* Heusler ScCu2Ga: OFR2 density of states within about 0.4 eV of the Fermi energy 0.347 states/eV per atom
* zirconium disulfide, Se replacing S in a sheet, doped with 2.08% selenium: optB86b-vdW ionization energy 6.55 eV
* Rb2Ag4S3 (C2/m, No. 12), Br replacing S (site 3 of 3), 1 out of 12: DFT (PBEsol) ΔE_sub -0.11 eV
* manganese ditelluride (Cmcm, No. 63): optB88-vdW density of states within about 0.4 eV of the Fermi energy 0.318 states/eV per atom, highest spin moment of any atom 3.207 μB [experiment: MnTe2 (cubic, Pa-3): ordered moment 5 μB (for Mn, 4.2 K)]
* HfSn2S4Se2 (C2/m, No. 12): HSE06+D3(BJ) (remark: doubtful: it includes the strain energy of another functional's geometry) enthalpy of formation -0.89 eV/atom
* 1T-chromium ditelluride (P-3m1, No. 164), sheet, 3-layer slab: rev-vdW-DF2 ⟨dNN⟩ 2.684 Å, thickness t measured between outermost atomic centres 15.45 Å, mean layer spacing 6.128 Å
* Sr2CaInN (P4/mmm, No. 123), Hf replacing Sr, 1 out of 12: DFT (r2SCAN) density of states within about 0.4 eV of the Fermi energy 0.657 states/eV per atom
* CsRhSe2 (R3m, No. 160), (11-20) slab, slab thickness = 3.9 Å: DFT (LDA) electron work function 2.93 eV
* GaAl3AsP2Bi (Cm, No. 8): hybrid DFT (HSE06) mean atomic volume 23.6 Å^3/atom
* RhPdNiAl (F-43m), (110) surface, 4.2 Å film: DFT (PBEsol) ⟨dNN⟩ 2.481 Å, film thickness measured between the outermost atomic centers 2.227 Å, shortest interatomic distance 2.457 Å
* BaPd2Al9 (P6/mmm), neutral Al-on-Pd antisite, 24-atom cell: vdW-DF3-opt1 density of states within about 0.4 eV of the Fermi energy 0.411 states/eV per atom
* Mg5VO6 (C2/m, No. 12): LDA+U+SOC magnetization M 0.25 μ_B/atom